* Si, interstitial hydrogen (H_i), in the q = +1 charge state: PBEsol (remark: rough, as an atom is too loosely held to be harmonic; rough, as it relaxed to another structure than r2SCAN's; that move may be an artifact of one k-point; rough, as its distortion may be an artifact of one k-point) stretching force constant between H and Si (the 2 nearest Si) 6.6 eV/Å², stretching force constant between H and Si (the 3rd nearest Si) 0.8 eV/Å², stretching force constant between H and Si (the 4th nearest Si) 0.7 eV/Å², stretching force constant between H and Si (the 5th nearest Si) 0.6 eV/Å²